1. one adsorbed platinum atom at a step with a triangular microfacet (B type) on the (111) surface of silver: RPBE (remark: the adatom is metastable, as it's lower once it enters or rearranges the surface) total-energy difference, adatom at the base of the step minus adatom on the terrace -0.717 eV
2. a single Ru adatom at a B step (with a triangular microfacet), with Ni in every third site of its edge, of Ru(0001): r2SCAN+rVV10 (remark: the program warned about an electronic state; functionals disagree on its spin; the slab's magnetism may be an artefact; the added element's arrangement is assumed) total-energy difference, adatom at the base of the step minus adatom on the terrace -0.611 eV
3. lone W adatom at a square-microfaceted A step on Cu(111): r2SCAN+rVV10 (remark: the adatom is metastable, as it's lower once it enters or rearranges the surface) total-energy difference, adatom at the base of the step minus adatom on the terrace -1.110 eV
4. lone Ag adatom at a square-microfaceted A step on Ir(111): RPBE total-energy difference, adatom at the base of the step minus adatom on the terrace -0.544 eV
5. a single Ag adatom at a B step (with a triangular microfacet) of Os(0001): r2SCAN+rVV10 total-energy difference, adatom at the base of the step minus adatom on the terrace -0.401 eV
6. a single Pd adatom at an A step (with a square microfacet) of Co(0001): RPBE total-energy difference, adatom at the base of the step minus adatom on the terrace -0.754 eV
7. isolated Ni adatom at a close-packed step edge of Al(100): r2SCAN+rVV10 (remark: the adatom is metastable, as it's lower once it enters or rearranges the surface) total-energy difference, adatom at the base of the step minus adatom on the terrace -0.111 eV
8. a single Cu adatom at an A step (with a square microfacet) of Zr(0001): DFT (PBEsol) total-energy difference, adatom at the base of the step minus adatom on the terrace -0.513 eV